With HSE06 on r²SCAN geometries, we obtain for an O atom (bonded to 4 In; 3.04 Å from the defect) at an O vacancy holding one H (charge +1; as H on metal; the missing O was bonded to 2 In and 1 Ga; nearest metals Ga at 2.0 Å, In at 2.3 Å, In at 2.7 Å, Zn at 3.7 Å and Ga at 3.8 Å) in amorphous 10:1:1 indium-gallium-zinc oxide (remark: such values missed their lab check; a learned potential made the glass) a ¹⁷O C_Q of -3.79 MHz.
With HSE06 on r²SCAN geometries, we obtain for an O atom (bonded to 2 Ga and 1 Zn at 1.83 to 1.94 Å) in amorphous Ga-Zn oxide (Ga:Zn = 1:1) (defect-free, quenched sample 5) (remark: such values missed their lab check; a learned potential made the glass) a ¹⁷O C_Q of 5.58 MHz.
Calculations on an O atom (bonded to 2 Ga and 2 Zn; 3.17 Å from the defect) at an O vacancy holding one H (charge -1; as H on metal; the missing O was bonded to 3 Ga; nearest metals Ga at 1.6 Å, Ga at 1.7 Å, Ga at 2.2 Å, Ga at 3.2 Å and Ga at 3.3 Å) in amorphous Ga-Zn mixed oxide with a molar Ga-to-Zn ratio of 5:1 with r²SCAN (remark: such values missed their lab check; a learned potential made the glass; metals trap two of the electrons; the sign means little, as η is near 1) yield a ¹⁷O C_Q of -2.70 MHz and a η_Q of 0.95.
Calculations on an O atom (bonded to 2 In and 1 Ga; 3.45 Å from the defect) at an O vacancy (charge +2; the missing O was bonded to 3 In; nearest metals In at 1.8 Å, In at 2.1 Å, In at 2.5 Å, In at 3.3 Å and Ga at 3.3 Å) in amorphous In-Ga mixed oxide with a molar In-to-Ga ratio of 2:1 with HSE06 on r²SCAN geometries (remark: such values missed their lab check; a learned potential made the glass; includes a lasting rearrangement of the glass) yield a ¹⁷O C_Q of 5.11 MHz.
Calculations on an O atom (bonded to 2 In and 1 Ga; 2.69 Å from the defect) at an O vacancy holding one H (charge -1; as H on metal; the missing O was bonded to 1 In and 2 Ga; nearest metals In at 1.7 Å, Ga at 1.9 Å, Ga at 1.9 Å, Ga at 3.2 Å and Ga at 3.6 Å) in amorphous 1:4:1 indium-gallium-zinc oxide with r²SCAN (remark: such values missed their lab check; a learned potential made the glass; metals trap two of the electrons, and in HSE06 such forms are almost never as stable as charge +1) yield a ¹⁷O C_Q of 5.54 MHz and a η_Q of 0.25.
Calculations on an O atom (bonded to 3 Ga; 2.39 Å from the defect) at interstitial H (charge -1; as H on metal; nearest metals Ga at 1.6 Å, Ga at 2.2 Å, Ga at 2.6 Å, In at 2.8 Å and Ga at 3.1 Å) in amorphous In-Ga mixed oxide with a molar In-to-Ga ratio of 1:2 with HSE06 on r²SCAN geometries (remark: such values missed their lab check; a learned potential made the glass; usually not the lowest form at this charge) yield a ¹⁷O C_Q of 5.02 MHz.
Calculations on an O atom (bonded to 1 In and 3 Zn at 1.95 to 2.20 Å) in amorphous 2:1:2 indium-gallium-zinc oxide (defect-free quenched configuration #7) with r²SCAN (remark: such values missed their lab check; a learned potential made the glass; the sign means little, as η is near 1) yield a ¹⁷O C_Q of -2.56 MHz and a η_Q of 0.99.
Calculations on an O atom (bonded to 1 Ga and 2 Zn; 2.99 Å from the defect) at an O vacancy holding one H (charge -1; as H on metal; the missing O was bonded to 2 Ga and 1 Zn; nearest metals Ga at 1.6 Å, Zn at 1.8 Å, Ga at 3.1 Å, Zn at 3.4 Å and Ga at 3.5 Å) in amorphous Ga-Zn oxide (Ga:Zn = 2:1) with LAK on r²SCAN geometries (remark: such values missed their lab check; a learned potential made the glass; metals trap two of the electrons) yield a ¹⁷O C_Q of 4.65 MHz.
With r²SCAN, we obtain for an O atom (bonded to 1 In, 1 Ga and 2 Zn; 3.31 Å from the defect) at an O vacancy holding one H (charge +1; as H on metal; the missing O was bonded to 1 In, 2 Ga and 1 Zn; nearest metals Ga at 2.0 Å, Zn at 2.1 Å, In at 2.3 Å, Ga at 2.4 Å and Ga at 3.4 Å) in amorphous 2:3:1 indium-gallium-zinc oxide (remark: such values missed their lab check; a learned potential made the glass; includes a lasting rearrangement of the glass) a ¹⁷O C_Q of -1.44 MHz and a η_Q of 0.40.
Calculations on an O atom (bonded to 3 In and 1 Zn; 2.88 Å from the defect) at interstitial H (charge +1; as a hydroxyl; nearest metals Zn at 2.4 Å, In at 2.5 Å, In at 2.6 Å, In at 2.7 Å and Zn at 2.8 Å) in amorphous In-Zn oxide (In:Zn = 2:1) with r²SCAN (remark: such values missed their lab check; a learned potential made the glass) yield a ¹⁷O C_Q of 2.33 MHz and a η_Q of 0.67.
With r²SCAN, we obtain for an O atom (bonded to 1 In and 2 Ga; 3.89 Å from the defect) at an O vacancy holding one H (charge -1; as H on metal; the missing O was bonded to 1 In, 2 Ga and 1 Zn; nearest metals Ga at 1.5 Å, Zn at 1.7 Å, In at 2.4 Å, Ga at 2.5 Å and Ga at 2.9 Å) in glassy InGaZnO4 (remark: such values missed their lab check; a learned potential made the glass; it may ionize in a larger cell; metals trap two of the electrons, and in HSE06 such forms are almost never as stable as charge +1) a ¹⁷O C_Q of 5.71 MHz and a η_Q of 0.24.
With r²SCAN, we obtain for an O atom (bonded to 4 In; 3.86 Å from the defect) at interstitial H (charge +1; as a hydroxyl; nearest metals In at 2.4 Å, In at 2.4 Å, In at 2.5 Å, In at 2.7 Å and In at 3.5 Å) in glassy In2O3 (remark: such values missed their lab check; a learned potential made the glass; the structure isn't a minimum in HSE06) a ¹⁷O C_Q of 3.55 MHz and a η_Q of 0.20.